At the r2SCAN level, rhombohedral LaRuPd₂Al₄ (space group No. 166) shows an average volume per atom of 17.9 Å^3/atom. According to r²SCAN+rVV10, Rh2Se2BrCl (space group Cm) has an average volume per atom of 21.7 Å^3/atom. At the r2SCAN level, trigonal BaNbVO₆ (space group No. 143) shows an average volume per atom of 14.8 Å^3/atom. According to r²SCAN+U+rVV10, Pb3MnCl8 (space group C222) has an average volume per atom of 31.8 Å^3/atom.